First-principles data

O3-NaRhO2 by DFT-PBE (remark: doubtful) => harmonic mean of the directional hole effective masses 6.153 m0
hexagonal diamond Si, at 4 GPa by revPBE => harmonic mean of the directional hole effective masses 0.269 m0; vs expt.: Si (Fd-3m) at ambient pressure: hole mass 0.54 m_e
half-Heusler TiNiGe (F-43m, no. 216), at 12 GPa by DFT (LDA) (remark: doubtful) => harmonic mean of the directional hole effective masses 0.887 m0
B3 AlAs, +1.6% biaxial strain in (111), no Poisson relaxation by DFT-r2SCAN => harmonic mean of the directional hole effective masses 0.260 m0, ΔE vs. the undeformed cell 6.741 meV per atom, average in-plane stress (tensile positive) 2.863 GPa
ordered Mg0.5Zn0.5O (P-6m2, no. 187), (0001) in-plane biaxial strain of -1% by r2SCAN+D3(BJ) => harmonic mean of the directional hole effective masses 1.016 m0
lithium zirconium nitride (Li2ZrN2) (P-3m1, no. 164), +1.6% biaxial strain in (0001), no Poisson relaxation by DFT-PBE => harmonic mean of the directional hole effective masses 0.502 m0
zircon-type HfSiO4, at 3 GPa by GLLB-SC (remark: doubtful) => harmonic mean of the directional hole effective masses 2.754 m0
zincblende GaSb (F-43m, no. 216), at 2 GPa by MS2 => harmonic mean of the directional hole effective masses 0.085 m0; vs expt.: GaSb (F-43m) at ambient pressure: hole mass 0.06 m_e (smallest effective mass)
B1 NaBr, (110) in-plane biaxial strain of -1% by SCAN => harmonic mean of the directional hole effective masses 1.099 m0, ΔE vs. the undeformed cell 0.816 meV per atom, average in-plane stress (tensile positive) -0.470 GPa
N2 Si1 Zn1 (R3m, no. 160) by revPBE+D3(BJ) => harmonic mean of the directional hole effective masses 0.617 m0, Voigt–Reuss–Hill shear modulus 92.95 GPa, Hill-averaged Young's modulus 239.7 GPa, elastic stiffness coefficient c11 341.9 GPa, elastic stiffness coefficient c12 123.3 GPa
zincblende ZnTe, ε_[111] = +2%, uniaxial by DFT-PBE => harmonic mean of the directional hole effective masses 0.193 m0; vs expt.: unstrained ZnTe (F-43m): hole mass 0.6 m_e (300 K)
cubic BAs, (001) in-plane biaxial strain of -1.5% by GFN1-xTB (tight binding) => harmonic mean of the directional hole effective masses 0.201 m0, ΔE vs. the undeformed cell 6.176 meV per atom, average in-plane stress (tensile positive) -5.148 GPa